Computed values

With r²SCAN, we obtain for an In atom (bonded to 5 O; to 4 O without the defect; 2.63 Å from the defect) at interstitial H (charge -1; as a hydroxyl; nearest metals Zn at 2.2 Å, Zn at 2.3 Å, In at 2.5 Å, In at 2.6 Å and In at 2.7 Å) in amorphous InGaZnO4 (cooled at 270 K/ps) (remark: such values missed their lab check, which had only other elements; a learned potential made the glass; metals trap two of the electrons, and in HSE06 such forms are almost never as stable as charge +1; includes a lasting rearrangement of the glass) a C_Q(¹¹⁵In) of 271 MHz and an electric-field-gradient (EFG) asymmetry η of 0.63.
With scalar-relativistic CCSD(T), we obtain for an isolated pair of neutral Ne and V atoms (lowest electronic state found, relative to the separate atoms) (remark: not checked against measurements) an interatomic potential at 2.6 Å of 0.227 eV.
With r²SCAN, we obtain for an O atom (bonded to 3 Ga; 3.77 Å from the defect) at interstitial H (charge -1; as H on metal; nearest metals In at 1.9 Å, In at 1.9 Å, Ga at 2.7 Å, Ga at 2.8 Å and Ga at 3.3 Å) in a-InGaO (In:Ga = 1:2) (remark: such values missed their lab check; a learned potential made the glass; usually not the lowest form at this charge) a ¹⁷O C_Q of 4.78 MHz and an electric-field-gradient (EFG) asymmetry η of 0.35.
With r2SCAN + Landauer transport, we obtain for P substituting for Ni at the (011) twin boundary in MnP-type NiSi (1.51 solute atoms per nm²) (remark: this method missed its lab check on pure metals' clean boundaries; may not be converged) an excess specific resistance relative to the clean boundary of 0.050 fΩ m², a Sharvin-corrected specific resistance of 1.89 fΩ m², a mean probability of electron backscattering at the interface of 51.5 % and a Landauer conductance per unit cross-sectional area of 0.2730 ×10¹⁵ S/m².
With HSE06 on r2SCAN geometries, we obtain for an In atom (neighbours O at 2.11, 2.16, 2.19, 2.20, 2.26 and 2.37 Å; nearest metal Zn at 2.92 Å; 5.16 Å from the defect) at an O vacancy (charge +1; the missing O was bonded to 2 In and 2 Zn; nearest metals Zn at 1.9 Å, In at 2.0 Å, In at 2.1 Å, Zn at 2.3 Å and Zn at 3.1 Å) in a-InZnO (In:Zn = 1:1) (remark: not checked against measurements; a learned potential made the glass; it may ionize in a larger cell; this method's Ga and In couplings were 30 to 70% too small in two measured radicals; the isotropic part lacks core polarization; this form is never the stable one in HSE06) a ¹¹⁵In Fermi contact hyperfine coupling of 80.0 MHz, an A_min(¹¹⁵In) (hyperfine principal value of smallest magnitude) of 79.0 MHz, a middle eigenvalue of the In-115 hyperfine matrix (ordered by magnitude) of 79.0 MHz and a ¹¹⁵In hyperfine coupling tensor principal component (largest in magnitude) of 83.0 MHz.
Calculations on a nearest-neighbor V_Ga–Ge_Ga pair in monoclinic gallium sesquioxide (in its lowest form at each charge) with DD-r2SCAN (remark: not checked against measurements) yield a P_min (q = -2, E_F at VBM), lowest principal value of the elastic dipole tensor P_ij (P > 0 for expansion) of -13.7 eV, a middle of the three eigenvalues of the elastic dipole P, charge state q = -2, Fermi level pinned at the VBM, P > 0 for expansion of 2.5 eV and an elastic dipole tensor, max. principal value (q = -2, E_F at VBM, > 0 for expansion) of 7.1 eV.
Calculations on the gas-phase ion-pair formation e⁻ + triaz → CH3CHNNNCH(CH3)2⁺ + CH3⁻ + e⁻ (parent molecule: the neutral radical of the 1,3-diisopropyltriazenido ligand) with B2GP-PLYP-D3(BJ)//ωB97X-D3(BJ) (remark: not checked against measurements) yield a minimum energy thermochemically required for the reaction at 0 K of 8.99 eV.
Calculations on Ge in place of one Al atom 4.2 Å below the Al/Ni-terminated NiAl(110) surface with rev-vdW-DF2 (remark: this method missed its lab check on pure metals) yield a substitutional energy of Ge at the Al site (μ_Ge and μ_Al from the pure solids) of 1.08 eV.
With r2SCAN-D4//ωB97X-D3(BJ), we obtain for the gas-phase dissociative ionization e⁻ + TeMe(SMe) → TeMe + SMe⁺ + 2 e⁻ (remark: not checked against measurements) a minimum energy thermochemically required for the reaction at 0 K of 11.17 eV.
With ωB97M-V/SMD//B3LYP-D4 with 12 explicit outer waters and a learned potential's vibrations, we obtain for the aqueous conversion of [Y(C2H3O2)(H2O)6]²⁺ (dodecahedral, singlet, ligand bound by 2 carboxyl O) to [Y(C2H3O2)(H2O)8]²⁺ (capped square antiprismatic, singlet, ligand bound by 1 carboxyl O) (balanced by liquid water; ligand, in any protonation state: acetate) (remark: not checked against measurements; unsure by about 10 kJ/mol) a standard Gibbs energy change (ΔG°, 25 °C) of 23.0 kJ/mol.
Calculations on the boron–tantalum neutral-atom pair in isolation (lowest electronic state found, head-on collision, by centre-of-mass energy) with scalar-relativistic r2SCAN (remark: not checked against measurements) yield a minimum approach distance at an energy of 1000 eV of 0.4134 Å and a minimum approach distance at an energy of 3000 eV of 0.2697 Å.
Calculations on cleavage on the (100) plane of Pt2Si (I4/mmm) (cut between atomic planes 1.97 Å apart, with Pt and Si outermost on both sides) with PBEsol on rescaled r2SCAN geometries (remark: not checked against measurements) yield a relaxed W_sep (1×1 cell, total for the two surfaces) of 3.63 J/m², an unrelaxed cleavage energy (total for both faces) of 3.83 J/m² and a rigid-block cohesive strength estimated at the separation of maximum traction in r2SCAN of 30.8 GPa.
Calculations on an ordered monolayer of the carboxylic acid C13H26O2 (R-COOH → RCOO* + ½ H2, R = dodecyl) on clean Co(0001) (5.44 molecules per nm², 2 per cell) with BEEF-vdW on rev-vdW-DF2 geometries (remark: this kind of calculation missed its lab check; such changes were mostly too negative) yield a Φ_coated − Φ_uncoated of -1.40 eV.
With CCSD(T)//ωB97X-D3(BJ), we obtain for H atom elimination upon electron attachment to isolated CH2FCHF2 yielding CHF2CHF⁻ as fragments held weakly together (parent molecule: 1,1,2-trifluoroethane) (remark: not checked against measurements) a minimum energy thermochemically required for the reaction at 0 K of 2.39 eV.
Calculations on an Ru atom dissolved interstitially in amorphous SiBCN with 8% H content (charge -1, mean over cells' lowest sites) with r²SCAN (remark: this method missed its lab check; the glass is a bond-switching model; the guest binds to a flaw of the glass in some cells) yield a shortest Ru–X distance (X = any atom) of 2.05 Å.
With r²SCAN, we obtain for gamma-TiCu (P4/nmm) (r2SCAN structure) a specific Sharvin conductance, (001) plane of 0.507 ×10¹⁵ S/m², a specific Sharvin conductance, (100) plane of 0.730 ×10¹⁵ S/m², a specific Sharvin conductance, (110) plane of 0.700 ×10¹⁵ S/m², a specific Sharvin conductance, (101) plane of 0.704 ×10¹⁵ S/m² and a specific Sharvin conductance, (111) plane of 0.688 ×10¹⁵ S/m².
With r2SCAN+rVV10, we obtain for the reaction Hf(NMe2)4 → Hf(NMe2)3* + NMe2* (Hf(NMe2)4 = tetrakis(dimethylamido)hafnium) at a full inhibitor layer of butyl(dimethylamino)dimethylsilane (bound by SiMe2(nBu)(NMe2) → SiC8H20N* + ½ H2; 2.0 per nm²) on bare W(110) (1.48 nm² cell) (remark: not checked against measurements; a product has no bond to the surface, and might desorb) a final-state energy with products adsorbed, relative to reactants at infinite separation of 0.74 eV.
With rev-vdW-DF2, we obtain for the reaction CH3CH(CH3)NC(CH3)(O)NCH(CH3)CH3* → iPr-amd* + O* on Cu(111) (iPr-amd: N,N'-diisopropylacetamidinate) a d_TS(C-O), breaking bond of 1.65 Å, a transition-state imaginary-mode wavenumber with immobile slab atoms, sign dropped of 323 1/cm, a q_ads(TS), net Bader charge of -1.33 e and a ΔE_ZPE‡ for the forward reaction of -0.02 eV.
With r2SCAN+rVV10, we obtain for single Rh atom on free-standing ML 1T-TiS2 with a top-bottom S vacancy pair at the shortest possible separation (at the transition state for passing through) an absolute out-of-plane displacement from the sheet mid-plane of 1.41 Å, a QTAIM charge of Rh of -0.51 e, a minimum Rh–Ti distance of 2.31 Å, a minimum Rh–S distance of 2.45 Å and a deformation energy of the sheet of 1.38 eV.
Calculations on an intermediate of the gas-phase protolysis CoCp2 + HI → CoCpI + CpH (doublet, whose only reacting bonds are the old Co-C and the new H-C) with PBE0-D3(BJ)//ωB97X-D3(BJ) (remark: not checked against measurements) yield a H − H(separated reactants) at 298 K of 45.4 kJ/mol.
Calculations on the removal of one surface atom as Ti(g) on TiN(100) at zero adsorbate coverage (0.71 nm² cell) with rev-vdW-DF2//r2SCAN+rVV10 (remark: not checked against measurements; an upper bound) yield a removal energy at the easiest site found, with any ligands taken from the surface of 9.17 eV.
Calculations on the reaction 2 RuAl(s) + Ru(chd)(CO)3(g) → Al2O3(s) + 3 Ru(s) + 7 C(s) + 2 CH4(g) (chd: 1,3-cyclohexadiene) with optB88-vdW//rev-vdW-DF2 (remark: this method missed its lab check, putting depositions too far uphill) yield an electronic energy change of the reaction, ΔE of -11.87 eV, a ΔG at 200 °C with each gas at 1 bar of -11.71 eV, a ΔG at 300 °C with each gas at 1 bar of -11.66 eV and a ΔG at 400 °C with each gas at 1 bar of -11.59 eV.
Calculations on the surface reaction Al(CH3CH(CH3)O)(C2H5)2(ads) → Al(C2H5)2(ads) + CH3CH(CH3)O(ads) on the Al termination of Al3Ti(110) with harmonic transition-state theory on RPBE//rev-vdW-DF2 (remark: only an estimate, as no saddle converged; a reactant or product has no intact minimum) yield a 300 °C reverse rate constant per site at unit coverages, log10(k/s⁻¹) of 6.0.
Calculations on the 61° asymmetric boundary in hcp ruthenium where an (1 -1 0 1) plane meets an (8 -3 -5 -7) plane with r²SCAN yield an excess volume per unit area of 0.29 Å and a minimum Ru-Ru distance of 2.36 Å.
Calculations on a Ga atom (neighbours O at 1.83, 1.87, 1.90 and 2.07 Å; nearest metal Zn at 2.88 Å; 1.73 Å from the defect) at an O vacancy (charge +1; the missing O was bonded to 1 In, 1 Ga and 1 Zn; nearest metals Ga at 1.7 Å, Zn at 1.9 Å, In at 2.1 Å, Zn at 3.3 Å and In at 3.4 Å) in amorphous indium gallium zinc oxide with an atomic ratio of In:Ga:Zn = 2:1:2 with r²SCAN (remark: a learned potential made the glass; this form is never the stable one in HSE06) yield a s-like net spin within the atom's PAW radius of 0.032 electrons, a p-electron spin moment of the atom within its PAW sphere of 0.040 electrons and a d-projected spin population within the atomic PAW sphere of 0.010 electrons.
Calculations on the removal of one surface atom as H2O(g) on hydroxylated wurtzite ZnO(0001), with 5.6 bridging OH per nm², after adsorbing 1.8 HF per nm² (1.08 nm² cell) with r2SCAN+rVV10 (remark: not checked against measurements; a rebuilt layer, which a real surface needn't reach; an upper bound; the polar slab has an unscreened field) yield a removal energy at the easiest site found, with any ligands taken from the surface of 1.40 eV.
Calculations on (Mg, Zr)-codoped wurtzite AlN (12.5% and 12.5% of cation sites, respectively) with alternating doped and undoped basal planes (stress-free, Al36Mg6Zr6N48 cell, single domain) with r²SCAN (remark: the same calculation in r2SCAN+rVV10 missed its lab check) yield a piezoelectric strain constant d33 of 8.7 pm/V, a piezoelectric strain constant d31 of -3.5 pm/V, a piezoelectric strain constant d15 of -3.8 pm/V and an effective piezoelectric coefficient d33,f of a clamped film along c of 5.98 pm/V.
Calculations on As on Si's site at the I3 (T2) stacking fault on (0001) in Si (P63/mmc) (charge +1) with r2SCAN (VASP) (remark: not checked against measurements) yield an E_seg at the site nearest the fault plane, negative for binding of -0.021 eV.
Calculations on a nearest-neighbor F_i–F_i pair in 4H-carborundum (P63mc) (4H polytype, charge 0, C1 symmetry, local vibrational mode: the 2nd highest of 2, in a phonon gap) with HSE06 at r2SCAN's lattice (remark: its lab check passed, but had no case like this) yield a harm. freq. of 676 1/cm.
Calculations on the gas-phase oxidative addition MoHCp(CO)2 + NH3 → MoH2(NH2)Cp(CO)2 with transition-state theory with Eckart tunneling on ωB97M-V//ωB97X-D3(BJ) (remark: this method missed its lab check on rates; may be far slower at low pressure; the pair may be trapped as a complex) yield a log10 rate constant (cm3 molecule-1 s-1, 100 °C, high-P limit) of -17.9, a log10 rate constant (cm3 molecule-1 s-1, 200 °C, high-P limit) of -17.1, a log10 rate constant (cm3 molecule-1 s-1, 300 °C, high-P limit) of -16.4 and a log10 rate constant (cm3 molecule-1 s-1, 400 °C, high-P limit) of -15.9.
Calculations on Al(CH3CH(CH2)CH3)(dmap) adsorbed on Al-terminated θ-CuAl2(001) (dmap: 1-dimethylamino-2-propoxide) with r2SCAN+rVV10//rev-vdW-DF2 (remark: the same calculation in rev-vdW-DF2 missed its lab check) yield a ΔE_f (vs. Al(s), CH4(g), H2O(g), NH3(g), H2(g)) of 4.79 eV.
Calculations on the loss of O⁻ from ZrOF on gas-phase electron attachment to leave neutral ZrF with r2SCAN-D4//ωB97X-D3(BJ) (remark: not checked against measurements; a ground state's spin is unsure) yield a minimum energy thermochemically required for the reaction at 0 K of 6.38 eV.